Computed values

PBEsol run on t-hafnium dioxide (remark: doubtful: it includes the strain energy of another functional's geometry) finished: ΔE vs. fluorite phase = -22.69 meV/atom
r²SCAN run on anatase-type zirconium oxide [I4₁/amd] finished: ΔE vs. fluorite phase = -8.12 meV/atom